Computed values

According to r2SCAN meta-GGA, amorphous In2O3 (in cells of 150 atoms) (remark: a learned potential made the glass) has a share of linked metal-oxygen polyhedra that share a corner of 67 %, a share of linked metal-oxygen polyhedra that share an edge of 32 % and a share of linked metal-oxygen polyhedra that share a face of 1 %.